Calculated properties

Within r2SCAN, Pd₉Ni₂MgTe₂ in No. 6 is found to have a formation enthalpy of -0.26 eV/atom.
Within r2SCAN, GdSc3O6 in Ibca (remark: the magnetic order is undecided) is found to have a largest local moment of 6.82 μB, a volume magnetization μ0M of 0.64 T and an energy change from FM to the most stable non-FM ordering of 0.0 meV per magnetic atom.
YBaGe₂ in No. 11 was studied in r2SCAN, where its volume per atom equals 27.1 Å³ per atom.
Al₁₀Ge₂O₁₉ in No. 36 was studied in r2SCAN, where its crystal density equals 3.44 g/cm3, its formation energy with respect to competing phases equals 67 meV/atom and its cohesive energy equals 6.11 eV/atom.